LDA run on B2NP (Pmm2), at 1 GPa finished: conduction-band effective mass = 0.81 m_e
GLLB-SC run on MgZn2Se3 (Imm2), +3% uniaxial strain along [001] finished: conduction-band effective mass = 0.16 m_e
PBE run on Hf3GeO8 (P-43m), -1% biaxial strain in the (111) plane finished: conduction-band effective mass = 1.42 m_e
PBEsol run on CsRbZrF6 (P-3m1) (remark: doubtful: the result may have an error that comes from the set-up or the analysis) finished: conduction-band effective mass = 3.32 m_e
GLLB-SC run on Mg2Cd3Hg3Se8 (P222) finished: conduction-band effective mass = 0.10 m_e
TPSS run on BaSrTiPbO6 (Pmm2), +0.8% biaxial strain in the (001) plane finished: conduction-band effective mass = 0.49 m_e
PBEsol+SOC run on B1 NaCl finished: conduction-band effective mass = 0.39 m_e
PBE run on Pb6SSe5 (C2/m) (remark: doubtful) finished: conduction-band effective mass = 0.13 m_e
PBE+D3(BJ) run on Cs2Na2OBr2 (I4/mmm) finished: conduction-band effective mass = 0.40 m_e
PBE run on orthorhombic ZnGeN2, +3% uniaxial strain along [010], other dimensions held finished: conduction-band effective mass = 0.16 m_e
PBE run on Sc3In2N5 (I4/mmm), +1.5% biaxial strain in the (110) plane finished: conduction-band effective mass = 0.26 m_e
PBE run on tetragonal BaTiO3 (P4mm), +1.6% uniaxial strain along [001] finished: conduction-band effective mass = 0.67 m_e; vs experimental value: unstrained BaTiO3 (P4mm): electron mass 6.5 m_e